Calculated properties

At the HSE06 level, Ba₂MnSe₄ [#69] (-2% uniaxial strain along [100]) (remark: not the ground state) shows a magnetic moment of 0.00 μB per atom.
According to r²SCAN, Ba₂Mg₄PbSn₃ [#115] (on the lattice of Ba2Mg4GaSn3) has a density of states within about 0.2 eV of the Fermi level of 0.152 states/eV per atom.
According to PET-OMat-S (machine-learned potential), SmS₂ [#14] has a volume of 21.3 Å³ per atom.
At the r²SCAN level, Mn₂FeGe₃ [#65] shows a Poisson's ratio (Hill average) of 0.223, a longitudinal speed of sound in a polycrystal of 5.716 km/s, a transverse speed of sound in a polycrystal of 3.414 km/s and an elastic Debye temperature of 457.7 K.
At the HSE06 level, Hf₄NbN₄ [#87] shows a formation energy of -1.56 eV per atom.
According to r²SCAN+rVV10, MnPt₂PdCo₂ [#99] has a density of states within about 0.2 eV of the Fermi level of 0.756 states/eV per atom, a spin polarisation near the Fermi level of -62.24 % and a largest spin moment on one atom of 3.762 μB.
According to PBEsol, CsKNaYCl₆ [#216] has a mean electronic relative permittivity of 2.759, a long-wavelength refractive index (mean over directions) of 1.661 and a birefringence (extraordinary less ordinary index) of 0.000.
At the HISS level, V₆MnCo [#65] shows a computed band gap of 0.00 eV.
At the LDA level, Ga2As2Se3Te3 [P2/m] shows a density of states within about 0.2 eV of the Fermi level of 0.309 states/eV per atom.
According to HSE06, a two-dimensional crystal of ordered Hf₀.₇₅Ti₀.₂₅S₂ has an ionization energy of 6.88 eV.
At the HSE06 level, Pb₃CdSSe₃ [#8] shows an elastic Debye temperature of 189.3 K.
According to PBEsol, Cd2Pb2Sb3P [C2] has a formation energy of 0.13 eV per atom.